Within HSE06-D3(BJ)//r²SCAN+rVV10, the etch step (*Si)2(*SiH)Si(NH2) + HF(g) + H2O(g) → (*Si)2SiF(NH2) + *SiH2 + H2O(g) (HF breaking the Si-Si dimer bond, with H2O as the proton's relay) on (100) face of silicon in the 2×1 reconstruction, with each dimer passivated by one NH₂ and one H and NH₂ confined to one side of the row (computational cell spanning 1.18 nm² in the surface plane) (remark: its k-points omit Γ, so the gap may be too wide) is found to have a bottom of the slab's unoccupied states relative to vacuum at the end of the step, with any evolved gas removed of -2.78 eV.
Interstitial Ni in alpha-Al2O3 (space group R-3c) (charge +2, 2 unpaired electrons) was studied in DFT (r2SCAN), where its nickel–oxygen distance for the 6 closest oxygen neighbors equals 1.97 Å, its longitudinal force constant Φ_L(Ni–O) for the 6 O atoms nearest to Ni equals 8.1 eV/Å², its nickel–aluminum distance for the 2 closest aluminum neighbors equals 2.24 Å and its longitudinal force constant Φ_L(Ni–Al) for the 2 Al atoms nearest to Ni equals 9.6 eV/Å².
Within ωB97M-V//ωB97X-D3(BJ), the gas-phase dissociation InCl2(NMe3)⁺ → InCl2⁺ + NMe3 (remark: not checked against measurements) is found to have an E_diss at 0 K of 2.55 eV.
Within r²SCAN+rVV10, the reaction [C5H7O2]* + WF6 → F* + [C5H7O2]WF5* at a full inhibitor layer of acetylacetone (enol) (bound by Hacac → C5H7O2* + ½ H2; 3.4 per nm²), less one molecule per cell, on pristine (100) surface of TiN (cell footprint 1.78 nm²) (remark: not checked against measurements; other bonds change too) is found to have a reaction energy from the separated reactants to the adsorbed products of -3.46 eV.
Fluorine hopping between interstitial positions in bcc niobium (path: the lowest for long-range travel) was studied in DFT (PBEsol) (remark: an unconfirmed saddle; this method missed its lab check), where its volume of migration, defined as +∂E_m/∂p equals 1.7 Å3.
Within PBE0-D3(BJ)//ωB97X-D3(BJ), ion-pair production in the gas phase (e + TaF₂(NH₂) → TaF₂⁺ + NH₂⁻ + e) (remark: not checked against measurements) is found to have a 0 K thermochemical threshold energy of 11.88 eV.
Within r²SCAN+rVV10, the reaction Ru(EtCp)* + H2 → RuH(EtCp)* + H* (with that H on an atom that held the fragment) on β-Si3N4(0001) with 6.0 OH and 6.0 NH per nm², carrying the product of O-H* + Ru(EtCp)2 → O-Ru(EtCp)* + EtCpH (cell footprint 1.50 nm²) (remark: the slab has a lower form) is found to have a d_TS(H–O) of the bond formed in the reaction of 1.22 Å, a d_TS(Ru–H) of the bond formed in the reaction of 1.75 Å, a transition-state distance of the cleaved H-H bond of 1.11 Å, a lower bound on the imaginary frequency along the reaction coordinate at the transition state of 1107 cm⁻¹ and a zero-point correction to the activation energy measured from the separated reactants of 0.08 eV.
Within HSE06-D3(BJ)//r²SCAN+rVV10, tetrakis(dimethylamido)hafnium adsorbed on a full inhibitor layer of bis(dimethylamino)dimethylsilane (bound by SiMe2(NMe2)2 + H* → SiC4H12N* + C2H7N; 1.7 per nm²) on amorphous HfO₂ film surface with an areal OH density of 6.7/nm² (cell footprint 1.19 nm²) (remark: not checked against measurements; one patch of a glass that a learned potential made) is found to have an energy change on adsorption of the intact molecule (negative if bound) of -1.03 eV.
Er-substituted polar orthorhombic Hf₀.₅Zr₀.₅O₂ with Er on 18.8% of cation sites and 4.69% of the O sites vacant to compensate it (σ = 0, Hf₁₃Zr₁₃Er₆O₆₁ SQS (one configuration), monodomain, direction 1 = longest axis, direction 3 = +P defined from the fluorite structure) was studied in DFT (r2SCAN) (remark: not checked against measurements; the polar phase is strongly distorted; a more distorted form of the stress-free polar phase is lower), where its stiffness matrix element C44 equals 70 GPa, its stiffness matrix element C55 equals 62 GPa and its stiffness matrix element C66 equals 86 GPa.
one Ni atom on a free-standing pristine WS₂ monolayer with the trigonal prismatic 1H structure was studied in rev-vdW-DF2 on r²SCAN+rVV10 geometries (remark: not checked against measurements), where its trans-sheet penetration energy barrier measured from the as-landed position equals 3.88 eV.
the gas-phase dissociative ionization e⁻ + SiH(OMe) → SiH⁺ + OCH3 + 2 e⁻ was studied in PBE0-D3(BJ)//ωB97X-D3(BJ) (remark: not checked against measurements), where its 0 K thermochemical threshold energy equals 12.49 eV.
the dissociation of CrI₂ into CrI and I in the gas phase was studied in B2GP-PLYP-D3(BJ)//ωB97X-D3(BJ) (remark: not checked against measurements), where its BDE at 0 K equals 2.38 eV.
Within DFT (r2SCAN), interstitial oxygen in low-density amorphous InGaZnO₄ (4.75 g/cm³) (Q = -1, O coordination: 1 × Zn at 1.91 Å, 2 × In at 2.20, 2.57 Å) (remark: a learned potential made the glass; a lower form of another sort isn't counted) is found to have a net atomic charge of that O from Bader analysis of -0.87 e.
Ta on Rh's site at the coherent twin boundary on (111) in Rh (space group Fm-3m) was studied in DFT (r2SCAN) (remark: not checked against measurements), where its ΔE_seg (site adjacent to the fault plane, nearest position, negative = segregation favored) equals -0.043 eV and its minimum segregation energy among sites near the fault, negative if attractive equals -0.127 eV.
Within DFT (r2SCAN), F adsorbed on L1_2-Al₃Zr(111) (one atom per surface cell) (simulation cell covering 116 Å² of surface) is found to have an avg. Al-F bond length, deposit–substrate of 1.80 Å and an avg. Zr-F bond length, deposit–substrate of 2.29 Å.
Within rev-vdW-DF2, the surface dissociation step SiHCH₃* + * → SiCH₃* + H* on Ni/Si-terminated NiSi(111) (remark: not checked against measurements) is found to have a Δ_rE for separately adsorbed species of -0.91 eV.
Within rev-vdW-DF2, the elementary step MoH* + H* → Mo* + H₂* on Mo₅Si₃(110) with Si termination (remark: this method missed its lab check; only an estimate, as no saddle converged; the top lies below the separated reactants or products) is found to have an E_a relative to separately adsorbed reactants of 1.00 eV.
the gas-phase protolysis SiH(CH3)3 + N2H4 → Si(CH3)3(NHNH2) + H2 was studied in transition-state theory with Eckart tunneling on PW6B95-D3(BJ)//ωB97X-D3(BJ) (remark: the same calculation in ωB97M-V missed its lab check on rates), where its common logarithm of the high-pressure limiting rate coefficient in cm³ molecule⁻¹ s⁻¹ at 100 °C equals -37.4, its common logarithm of the high-pressure limiting rate coefficient in cm³ molecule⁻¹ s⁻¹ at 200 °C equals -32.5, its common logarithm of the high-pressure limiting rate coefficient in cm³ molecule⁻¹ s⁻¹ at 300 °C equals -29.3 and its common logarithm of the high-pressure limiting rate coefficient in cm³ molecule⁻¹ s⁻¹ at 400 °C equals -27.0.
the rupture of the Si–N bond of Si(NHSiH₃)₂(OH)-NHSiH₃ (a molecular model of silicon nitride) by the OH⁻ anion together with the N(CH₃)₄⁺ cation in water (explicit solvation by 3 extra waters, 1 molar etchant in preassociated form, associative channel) was studied in ωB97M-V/SMD//B3LYP-D4 (remark: this method missed its lab check; ωB97M-V's Si-N barriers are far below those from measured etch rates), where its gas-phase electronic contribution to the activation free energy at 25 °C equals 113.3 kJ mol⁻¹, its continuum solvation term of the activation Gibbs energy ΔG‡ at 25 °C equals -69.4 kJ mol⁻¹, its contribution of the zero-point energy change to the free energy of activation at 25 °C equals 2.5 kJ mol⁻¹, its ΔH‡_thermal (25 °C, excl. ZPE) equals -9.2 kJ mol⁻¹ and its activation entropy term −TΔS‡ at 25 °C equals 23.6 kJ mol⁻¹.
the gas-phase reaction GeH3Ph → GeH3 + Ph was studied in ωB97M-V//PBE0-D3(BJ) (remark: not checked against measurements), where its bond dissociation energy at 298 K (as an enthalpy) equals 362.9 kJ mol⁻¹, its Gibbs free energy of reaction at 298 K and 1 bar equals 316 kJ mol⁻¹, its Gibbs free energy of reaction at 500 K and 1 bar equals 284 kJ mol⁻¹ and its Gibbs free energy of reaction at 700 K and 1 bar equals 251 kJ mol⁻¹.
one Ru atom adsorbed on 2% biaxially tensile-strained free-standing pristine monolayer h-BN (adatom at its binding site) was studied in r²SCAN+rVV10, where its net atomic charge of Ru from Bader analysis equals 0.25 e, its Hirshfeld spin population of Ru, N↑ − N↓ equals 1.85 Bohr magnetons, its total spin magnetic moment equals 2 Bohr magnetons, its d_min(Ru–B) equals 2.28 Å and its d_min(Ru–N) equals 2.35 Å.
aqueous-phase [Hf(C₂H₄NO₂)(OH)₄]− (distorted octahedral, singlet, ligand bound by 1 amine N and 1 carboxyl O; ligand, in any protonation state: glycinate) was studied in ωB97M-V/SMD//B3LYP-D4 with no outer waters, where its Wiberg index of the hafnium–carboxyl oxygen bond equals 0.40, its Wiberg bond index (WBI) for Hf–N(amine) equals 0.29, its Hf–OH Wiberg bond index (min) equals 0.71 and its largest Hf–hydroxide Wiberg bond order equals 0.77.
An iridium-on-gallium substitution in wurtzite gallium nitride (space group P6₃mc, no. 186) (μ_tot(q = 0) = 2 μB, μ_tot(q = -1) = 3 μB) was studied in HSE06 + one-dimensional multiphonon theory (remark: such values missed their lab check badly, and real capture can be far faster), where its direct multiphonon electron capture cross-section at 300 K, charge state 0 equals 3.3e-15 cm², its direct multiphonon electron capture cross-section at 150 K, charge state 0 equals 5.4e-15 cm², its direct multiphonon electron capture cross-section at 450 K, charge state 0 equals 2.3e-15 cm², its electron trapping coefficient at 300 K via direct multiphonon emission, trap charge state 0 prior to capture equals 8.5e-08 cm³/s and its activation energy of the electron capture cross-section near 300 K, charge state 0 equals -0.02 eV.
Within B2GP-PLYP-D3(BJ)//ωB97X-D3(BJ), ion-pair production in the gas phase (e + TaClBr₂ → TaClBr⁺ + Br⁻ + e) (remark: not checked against measurements; a ground state's spin is unsure) is found to have a 0 K thermochemical threshold energy of 8.50 eV.
Within DFT (LDA), wurtzite AlN alloyed with In at 8.33% of the cation sites ((0001) growth plane, -3% biaxial strain, disorder represented by a single quasi-random Al₄₄In₄N₄₈ supercell) (remark: the same calculation in HSE06 missed its lab check) is found to have a calculated band-gap energy (counting any defect levels) of 3.82 eV.
the reaction SiI2N(CH3)2* → N(CH3)2* + SiI2* on Si-terminated hexagonal MoSi2(10-11) was studied in rev-vdW-DF2 (remark: the barrier may be too low, as DFT didn't follow the whole path), where its stretched N-Si bond length in the TS geometry (bond breaking) equals 2.82 Å, its abs(ν_imag) at the TS, rigid slab equals 71 cm⁻¹, its net charge on the adsorbate at the saddle point (Bader partitioning) equals -0.76 e and its ZPE(TS) − ZPE(reactant state) equals -0.04 eV.
Within ωB97M-V//r²SCAN+rVV10, the reaction O-H* + Hf(MeCp)2Me2 → O-Hf(MeCp)Me2* + MeCpH (Hf(MeCp)2Me2 = dimethylbis(methylcyclopentadienyl)hafnium) on amorphous TiO₂ film surface with an areal OH density of 4.1/nm² (cell footprint 1.46 nm²) (remark: not checked against measurements; one patch of a glass that a learned potential made) is found to have an overall reaction energy, separated reactants to separated products of -0.61 eV.
ion-pair production in the gas phase (e + WF(OH) → W(OH)⁺ + F⁻ + e) was studied in r²SCAN-D4//ωB97X-D3(BJ) (remark: not checked against measurements; a ground state's spin is unsure), where its 0 K thermochemical threshold energy equals 10.09 eV.
The reaction Ru(dmbd)(CO)3 → Ru(dmbd)(CO)2* + CO (Ru(dmbd)(CO)3 = tricarbonyl(2,3-dimethylbutadiene)ruthenium) on amorphous Ta₂O₅ film surface with an areal OH density of 4.7/nm² (1.27 nm² supercell, gas pressure 10 Pa) was studied in transition-state theory on r²SCAN+rVV10 (remark: this method missed its lab check on sticking probabilities; one patch of a glass that a learned potential made; other bonds change too; the slab has a lower form), where its Arrhenius activation energy of the surface reaction starting from the adsorbed state at 250 °C equals 1.76 eV, its log10 of the attempt frequency for reaction from the adsorbed state in s⁻¹ at 250 °C equals 13.5, its log10 of the forward rate constant from the adsorbed state (s⁻¹) at 250 °C equals -3.5, its log10 k_r (reverse reaction, k_r in s⁻¹) at 250 °C equals 7.0 and its log10 of the reactive sticking probability at 250 °C equals -11.5.
Within r²SCAN+rVV10, an m-Hf₀.₅Zr₀.₅O₂ (1̄01) slab in vacuum (P21/c, 8 cation layers) (Hf/Zr alternating plane by plane, coverage of 1 added O (as peroxide) per 35 Å² on each face) (remark: not checked against measurements) is found to have a cation layer 1 effective coordination number (layers numbered from the higher-vacuum-level side) of 5.6, a cation layer 2 effective coordination number (layers numbered from the higher-vacuum-level side) of 6.8, a cation layer 3 effective coordination number (layers numbered from the higher-vacuum-level side) of 6.7, a cation layer 4 effective coordination number (layers numbered from the higher-vacuum-level side) of 6.7, a cation layer 5 effective coordination number (layers numbered from the higher-vacuum-level side) of 6.7 and a cation layer 6 effective coordination number (layers numbered from the higher-vacuum-level side) of 6.7.
P42/nmc tetragonal Hf₀.₅Zr₀.₅O₂, B on 12.5% of cation sites, compensating O vacancies on 3.12% of O sites (σ = 0, single SQS configuration, Hf₁₄Zr₁₄B₄O₆₂) was studied in HSE06 on r²SCAN+rVV10 geometries (remark: not checked against measurements; the tetragonal cell is distorted, and is tetragonal only on average), where its calculated band-gap energy (counting any defect levels) equals 4.68 eV.
the gas-phase dissociative ionization e⁻ + Se(OEt)2 → Se(OEt)⁺ + OEt + 2 e⁻ was studied in PBE0-D3(BJ)//ωB97X-D3(BJ) (remark: not checked against measurements; a structure keeps a stray imaginary mode), where its 0 K thermochemical threshold energy equals 10.74 eV.